{"compound": "orthorhombic Ag₇Au₁₁In₂", "space_group": "Pmm2, no. 25", "method": "r2SCAN", "K0 [GPa]": 125}
{"compound": "tetragonal LuTi₂Ni₄Pd₅(001) surface", "space_group": "P4/mmm, no. 123", "system": "spin polarization neglected", "method": "r2SCAN", "γ_surf [J m-2]": 1.9}
{"compound": "weberite-type La₃TaO₇", "space_group": "Cmcm, no. 63", "method": "r²SCAN+rVV10", "interband spacing to the next-higher band at the electron band edge [eV]": 0.36, "closest approach in energy of the top valence band to the next lower band around the VBM [eV]": 0.03, "mh* along the lightest direction [m_e]": 1.06, "mh* along the heaviest direction [m_e]": 5.16, "abs(Ev↑ − Ev↓) [eV]": 0.00, "separation ΔE between the top valence band and the next lower band at the hole band edge [eV]": 0.21}
{"compound": "HgCdP4", "space_group": "P21/c", "method": "r²SCAN+rVV10", "ρ_calc [g/cm3]": 5.26, "energy relative to competing phases [meV/atom]": 36, "cohesive energy Ec [eV per atom]": 2.79}